An As(S) center (site 2 of 5) in NbW2S5Te (space group Cm, monoclinic) (doped with 6.67% arsenic) was studied in HSE06+D3(BJ), where its DOS near E_F (about ±0.4 eV) equals 0.301 states/eV per atom.
Within HSEsol, TaNb2N3 (space group P-3m1, trigonal) is found to have a DOS near E_F (about ±0.4 eV) of 0.139 states/eV per atom.
A Sn(Al) center in PtZn2Al (space group P63/mmc, hexagonal) (1 out of 8) was studied in HSE06, where its DOS near E_F (about ±0.4 eV) equals 0.183 states/eV per atom.
A neutral Sn vacancy in Ti6GaSn2 (space group P31m) (27-atom cell) was studied in HSE06, where its DOS near E_F (about ±0.4 eV) equals 0.686 states/eV per atom.
An Ag(Pt) center in Pt2ZnGa2 (space group P-3m1, trigonal) (doped with 5.56% silver) was studied in r²SCAN, where its DOS near E_F (about ±0.4 eV) equals 0.296 states/eV per atom.
Within PBEsol, a Ba(La) center (14-fold site) in La5AgPb3 (space group P63/mcm, hexagonal) (1 out of 20) is found to have a DOS near E_F (about ±0.4 eV) of 0.999 states/eV per atom.
Vanadium replacing Ta in a sheet of Hf2TaS3Se3 (doped with 14.3% vanadium) was studied in r²SCAN, where its DOS near E_F (about ±0.4 eV) equals 0.392 states/eV per atom, its near-E_F spin polarization equals 2.22 %, its total spin moment m_s of the cell equals 2.449 μ_B and its largest single-site spin moment (m_max) equals 2.232 μ_B.
Within r²SCAN+SOC, Pt3Pd3Ge2Si (space group P-6, hexagonal) is found to have a DOS near E_F (about ±0.4 eV) of 0.218 states/eV per atom.
Within HSE03, a neutral Al vacancy (12-fold site) in Mo3Co2PtAl2 (space group Pm) (32-atom cell) is found to have a DOS near E_F (about ±0.4 eV) of 0.442 states/eV per atom, a near-E_F spin polarization of 2.30 %, a total spin moment m_s of the cell of 16.47 μ_B and a largest single-site spin moment (m_max) of 2.144 μ_B.
Within r²SCAN, a neutral Mn(Te) center in CuMnTe2 (space group P-4m2, tetragonal) (periodic cell with 32 atoms) is found to have a DOS near E_F (about ±0.4 eV) of 0.403 states/eV per atom, a near-E_F spin polarization of 74.77 %, a total spin moment m_s of the cell of 39 μ_B and a largest single-site spin moment (m_max) of 4.481 μ_B.
Ti5Ni3 (space group P4/mmm, tetragonal) was studied in r²SCAN, where its DOS near E_F (about ±0.4 eV) equals 0.989 states/eV per atom.
Within HSE06, an Y(Au) center in Au (1 out of 27) is found to have a DOS near E_F (about ±0.4 eV) of 0.278 states/eV per atom.